Computed values

CoAgNi intermetallic (space group P3m1, #156) (-0.75% strain applied along the [0001] axis) was studied in PBEsol (remark: doubtful), where its lattice parameter along the a axis equals 2.630 Å, its unit cell dimension c equals 6.329 Å, its calculated density equals 9.880 g/cm³, its ⟨d$_{NN}$⟩ equals 2.464 Å, its shortest bond length from Ag to its first coordination sphere equals 2.630 Å and its longest Ag bond length in the first coordination shell equals 2.724 Å. hafnium oxide (Hf$_8$O$_{13}$) (space group R$\bar{3}$, #148) (lattice fixed to that of Ti$_8$O$_{13}$) was studied in PBE, where its ⟨d$_{NN}$⟩ equals 1.970 Å and its mean first-shell distance at the Hf site equals 2.049 Å. Within PBE, 2H-GaSb ([0001] axis strained by -1.5%, remaining dimensions unchanged) is found to have an elastic strain energy of 2.316 meV atom⁻¹ and a uniaxial normal stress (compression negative) of -1.517 GPa. Within rev-vdW-DF2, HgCl (space group I4/mmm) (-2% biaxial strain in the (100) plane) is found to have an elastic strain energy of 2.565 meV atom⁻¹ and a mean biaxial stress (tension positive) of -0.731 GPa. ordered MoS$_{0.5}$Se$_{1.5}$ (space group P$\bar{3}$m1, #164) (under biaxial strain of -0.8% in the (0001) plane) was studied in PBE+D3(BJ), where its elastic strain energy equals 1.969 meV atom⁻¹ and its mean biaxial stress (tension positive) equals -1.935 GPa. magnesium indium oxide (Mg$_2$In$_2$O$_5$) (space group C2/m, #12) was studied in SevenNet-l3i5+D3(BJ) (machine-learned potential) (remark: without LO-TO splitting), where its ω$_{max}$(Γ) equals 669 cm-1. Within PBE+D3, In2GeSiO7 (space group Cm) (-3% biaxial strain in the (001) plane, other dimensions held) is found to have an electron effective mass m* of 0.31 m_0. HfWSi2 (space group P4/mmm) was studied in revTPSS (remark: doubtful: it includes the strain energy of another functional's geometry), where its ΔE$_f$ equals -0.3 eV atom⁻¹. Mo5CrN6 (space group C2/m) (-1% biaxial strain in the (001) plane) was studied in PBEsol, where its volume equals 9 Å^3/atom. magnesium hafnium titanium oxide (MgHfTiO$_5$) (space group Amm2, #38) (under biaxial strain of -2% in the (100) plane) was studied in PBEsol, where its calculated direct gap E$_g$,dir equals 3.293 eV. Within r2SCAN+rVV10, TaWSe4 (space group P-6m2) (+2% uniaxial strain along [11-20]) is found to have a DOS near E$_F$ (about ±0.2 eV) of 0.406 states/eV per atom. VTiNbO6 (space group Cm) was studied in revPBE, where its total magnetic moment per atom equals 0.2 μ_B/atom.